At the rev-vdW-DF2 level, the band of the torsion of OH bonded to Si (mixed with the rock of CH2 bonded to C and N; the higher in wavenumber of 2 such; one mode per cell) at the reacting site after the step O-H* + SiMe3(NC4H8) → O-SiMe2(NC4H8)* + CH4 on a-SiO₂ with 4.1 surface OH sites per nm² (1.5 nm² cell) (remark: such values missed their lab check in r2SCAN+rVV10; one small patch, and a learned potential made the glass; the product may have lower forms) shows a band position (harmonic approximation) of 1096 cm^-1.